Computed values

formula; case; functional; remark; coating-induced spin moment change of the ferromagnetic slab [μB per molecule]
bare Co(0001) surface; ordered monolayer of the phosphonic acid C11H25O4P (R-PO(OH)2 → RPO3H* + ½ H2, R = 11-hydroxyundecyl), surface density 4.76 molecules per nm², 1 in each cell; BEEF-vdW on rev-vdW-DF2 geometries; "not checked against measurements; uncertain by about 0.2 μB"; 0.0